Computed values

PBEsol on HSE06 geometries run on BN in F-43m, C on N's site next to O on N's site, charge +1, spin 1/2, about C1 symmetry finished: sum of B atomic spin populations = 0.19 electrons, sum of C atomic spin populations = 0.25 electrons, sum of N atomic spin populations = 0.56 electrons, sum of O atomic spin populations = 0.00 electrons